In6CdZn2W3 in Fmmm, no. 69
functional: r2SCAN
remark: without LO-TO splitting
highest zone-center phonon: 210 cm⁻¹